DFT results

Sn5SrTe6 in C2/m, #12, Ga_{Sn} defect (site 3 of 3), 1 of 15 replaced; SevenNet-0 (machine-learned potential); substitution energy: 0.2 eV
Cu3NbS3Se in R3m, #160, Mg_{Cu} defect, 1 of 12 replaced; DFT-PBEsol; substitution energy: 0.0 eV
Ga4La2ScZn3 in C222, #21, Au_{Zn} defect (4-fold site), 1 of 9 replaced; DFT-PBEsol; substitution energy: -0.8 eV
AlIn2N7Sc4 in C2/m, #12, Ti_{Sc} defect (site 2 of 2), 1 of 8 replaced; DFT-r2SCAN; substitution energy: 1.1 eV
D022 Al3Nb, Mg_{Nb} defect, 1 of 9 replaced; MS0 (remark: doubtful: it includes the strain energy of another functional's geometry); substitution energy: 2.6 eV
Hf2RhRu in Fm-3m, #225, Fe_{Rh} defect, 1 of 8 replaced; AM05 (remark: doubtful: it includes the strain energy of another functional's geometry); substitution energy: 1.0 eV
hexagonal perovskite BaNiO3, Na_{Ba} defect, 1 of 6 replaced; DFT-r2SCAN; substitution energy: 5.3 eV
RuTa3 in P4/mmm, #123, Au_{Ru} defect, 1 of 8 replaced; DFT-HSE06 (remark: doubtful: it includes the strain energy of another functional's geometry); substitution energy: 2.3 eV
ClHSc in R-3m, #166, Lu_{Sc} defect, 1 of 8 replaced; SG4 (remark: doubtful: it includes the strain energy of another functional's geometry); substitution energy: 0.1 eV
WC-type NNb, Cr_{Nb} defect, 1 of 18 replaced; DFT-PBEsol; substitution energy: 1.9 eV
Ga6AlAs4Sb3 in Cm, Si substituting for Sb (site 3 of 3), 1 in 9; DFT-r2SCAN; substitution energy: 0.7 eV
In3AlAs2Sb2 in R3m, Ga substituting for In (next to 1 As and 3 Sb), 1 in 12; DFT (LDA) (remark: doubtful: it includes the strain energy of another functional's geometry); substitution energy: -0.2 eV
Au3In4Sb2 in P3m1, Zn substituting for Au (next to 7 In and 1 Sb), 1 in 12; DFT-PBEsol (remark: doubtful); substitution energy: 0.8 eV
Ge8SSe3Te4 in Pm, #6, As_{Te} defect (site 4 of 4), 1 of 8 replaced; OFR2 (remark: doubtful: it includes the strain energy of another functional's geometry); substitution energy: 0.5 eV
Al4MgO8Zn in R3m, #160, F_{O} defect (next to 2 Al, 1 Mg and 1 Zn), 1 of 16 replaced; SevenNet-l3i5+D3(BJ) (machine-learned potential); substitution energy: 1.7 eV
ordered Ge3.5Si3.5C in P1, #1, Co_{Si} defect (site 2 of 7), 1 of 14 replaced; DFT-PBEsol; substitution energy: 0.5 eV
Sc4AgCu in P4/mmm, Pt substituting for Cu, 1 in 4; DFT-r2SCAN (remark: doubtful); substitution energy: -2.5 eV
As2In7P5 in I-4m2, #119, Ga_{In} defect (site 2 of 4), 1 of 14 replaced; PET-OMAD-S (machine-learned potential); substitution energy: -0.2 eV
SSb2Se2 in R3m, #160, As_{S} defect, 1 of 7 replaced; HSE06+D3(BJ); substitution energy: 1.0 eV
Zr5Ru6Al in C2/m, Hf substituting for Zr (site 3 of 3), 1 in 10; DFT-r2SCAN; substitution energy: -0.3 eV
TiTaCo2Al4 in P4mm, Zr substituting for Ta, 1 in 4; SevenNet-l3i5 (machine-learned potential) (remark: doubtful: it relaxed to a cell whose proportions differ from the given one's by over 8%); substitution energy: -0.1 eV
C4Si3Ti in Amm2, #38, vanadium substituting for Ti, 1 of 6 replaced; DFT-r2SCAN; substitution energy: 0.9 eV
Al4Ca3Pd4 in I-42m, #121, Pt_{Pd} defect, 1 of 12 replaced; DFT-PBEsol; substitution energy: -0.6 eV
CuGaSr2 in R3m, #160, Zr_{Sr} defect (site 1 of 2), 1 of 14 replaced; optPBE-vdW (remark: doubtful: it includes the strain energy of another functional's geometry); substitution energy: 1.3 eV